When Ba3SrPt2O9 (P-3m1) is calculated with r2SCAN meta-GGA, the size of the spin moment per platinum atom with spin-orbit interaction included is 0.00 μB, the size of the spin moment per oxygen atom with spin-orbit interaction included is 0.00 μB and the total spin magnetic moment with spin-orbit coupling is 0.00 μB per formula unit.
We ran r2SCAN meta-GGA on La₂RhAu intermetallic (R3̄m) and found that its n(La 5d) per atom summed over filled states is 2.0, its occupied La 5d band centre relative to EF is -2.25 eV, its n(La 4f) per atom summed over filled states is 0.2, its occupied La 4f band centre relative to EF is -2.09 eV, its n(Rh 4d) per atom summed over filled states is 8.4 and its occupied Rh 4d band centre relative to EF is -2.45 eV.
We ran r2SCAN meta-GGA on K₃LiHf₂S₆ (potassium lithium hafnium sulfide) (C2/m) and found that its electron m* (∥ b) is 0.74 m_0, its electron effective mass at 10° from the normal to the bc plane is 0.75 m_0 and its electron effective mass in a direction tilted 10 degrees from the c axis is 1.2 m_0.
We ran r2SCAN meta-GGA on Zr₃Co intermetallic (I4̄2m) and found that its DOS at EF is 1.07 per eV per atom.